Computed values

r²SCAN+rVV10 gives F3 O1 P1 (P-3m1, No. 164) a calculated direct gap Eg^dir of 6.90 eV.

r²SCAN+rVV10 gives C15H15ClN2O3 (P-1) a me* (DOS) of 4.8 m_e, an effective DOS Nc (T = 300 K) of 2.6e+20 cm^-3, an energy offset of the second conduction band from the first of 0.08 eV, a mh of 5.3 m_e, a hole DOS mass mdh of 5.4 m_e and an effective density of states in the valence band at 300 K of 3.2e+20 cm^-3.

HSE predicts that Ac1 I1 S1 (R-3m, No. 166) has a calculated band-gap energy of 3.96 eV.

r²SCAN gives Ca1 F6 Mg1 Sn1 (P312, No. 149) a band gap pressure coefficient of -109 meV/GPa, a calculated V(dE_g/dV) of 6.49 eV, a calculated hydrostatic deformation potential of the lowest direct gap (dE/d ln V) of 6.15 eV and a bulk modulus (K) of 59.7 GPa.

r²SCAN+U+rVV10 predicts that Cs2RbCr2Cl7 (I4/mmm) has an electronic DOS at the Fermi energy of 0.21 per eV per atom.

r²SCAN gives Co2 Hf1 Ir2 Zn2 Zr1 (P-4m2, No. 115) a product of resistivity and electron mean free path along the least favourable axis of 43.3 ×10⁻¹⁶ Ω m².

r²SCAN predicts that Gd1 Ni2 Sn2 (P4/nmm, No. 129) has a magnitude of the Gd spin magnetic moment with spin-orbit coupling of 7.10 μ_B.

r²SCAN gives Ca1 F1 K1 Nb2 O6 (Imma, No. 74) a K 3p electron count per atom (filled states) of 6.0, a potassium 3p band centre (filled states only, valence band top at zero) of -10.69 eV, a Nb 4d electron count per atom (filled states) of 2.5, a niobium 4d band centre (filled states only, valence band top at zero) of -3.40 eV, an O 2p electron count per atom (filled states) of 4.9 and an oxygen 2p band centre (filled states only, valence band top at zero) of -1.97 eV.